[HSE06] β-N4Si3, Cd_Si center, charge state -2 (remark: its small supercell probably lowers the symmetry): distance between Cd and its 2 nearest N neighbours = 2.06 angstrom, stretching force constant between cadmium and each of its 2 nearest nitrogen atoms = 12.4 eV/Å², 3rd to 4th shortest Cd–N interatomic distance = 2.09 angstrom, Cd–N stretching force constant for the 3rd to 4th nearest N atoms = 11.0 eV/Å²